Computed values

Crystal & Symmetry & Case & Method & Cell volume per atom [Å³/atom] \\
\hline
Al3Se2Te2 & C2/m, #12 & +1.5% biaxial strain in the (100) plane & PBEsol+D4 & 22.7 \\
Mn3Nb2Ta & P4/mmm, #123 & - & MACE-MPA-0 (machine-learned potential) & 14.4 \\
AgCu3 & C2/m, #12 & -1.2% biaxial strain in the (001) plane & EAM (force field) & 13.3 \\
Nb2Re2S7Te & Pm, #6 & +1.5% uniaxial strain along [010] & MACE-MPA-0+D3(BJ) (machine-learned potential) & 19.0 \\
Fe4MoV5 & P4/mmm, #123 & - & PET-OMat-S (machine-learned potential) & 12.5 \\
Al7As6GaN2 & Pm, #6 & - & PET-OMAD-S (machine-learned potential) & 19.4 \\
BRu & P-6m2, #187 & at 6 GPa & PET-MAD-S 1.6 (machine-learned potential) & 9.8 \\
AgH4NO4W & I-4, #82 & - & PET-OMAD-S+D3(BJ) (machine-learned potential) & 12.3 \\